Calculated properties

PET-MAD-S 1.6 (machine-learned potential) predicts that a neutral Se vacancy in Rb2Li2SeS (space group P21/m) (24-atom cell, from the pure elements) has a defect formation enthalpy ΔHf of 5.45 eV.
PBEsol gives a neutral Mo-on-Ir antisite (Mo_Ir) in cubic Ir1 Mo6 Pt1 (space group Pm-3, no. 200) (vs. pure elements, 32 atoms/cell) a defect formation enthalpy ΔHf of 0.66 eV.
RPBE predicts that a neutral Se-on-S antisite (Se_S) (site 4 of 5) in trigonal Mo4 S5 Se3 (space group P3m1, no. 156) (vs. pure elements, 36 atoms/cell) (remark: doubtful: it includes the strain energy of another functional's geometry) has a defect formation enthalpy ΔHf of 0.57 eV.
PBEsol predicts that a neutral In vacancy (site 2 of 3) in In3AlN4 (space group P3m1) (32-atom cell, from the pure elements) has a defect formation enthalpy ΔHf of 6.38 eV.
PBEsol predicts that a neutral O vacancy (next to 3 Ga) in In2GaAlO4 (space group P-3m1) (32-atom cell, from the pure elements) (remark: doubtful) has a defect formation enthalpy ΔHf of 4.45 eV.
MACE-MPA-0+D3(BJ) (machine-learned potential) gives a neutral In vacancy (V_In) in rhombohedral In1 N4 Sc3 (space group R-3m, no. 166) (vs. pure elements, 32 atoms/cell) a defect formation enthalpy ΔHf of 2.88 eV.
PBEsol predicts that the neutral O interstitial (O_i) in beta-niobium subnitride (27-atom host supercell, N-rich regime) has a defect formation enthalpy ΔHf of -1.57 eV.
LDA gives a neutral S vacancy (V_S) in orthorhombic indium(II) sulfide (32-atom host supercell, In-rich regime) (remark: doubtful: it includes the strain energy of another functional's geometry) a defect formation enthalpy ΔHf of 1.30 eV.